First-principles data

crystal	symmetry	case	functional	remark	highest-frequency Γ mode without LO–TO splitting [1/cm]
hexagonal K2HfH6	P-62m	(0001) biaxial strain, ε = +0.5%	PBEsol	without LO-TO splitting	1398
trigonal K2ZrF6	P-31m	-	HSE06	without LO-TO splitting	575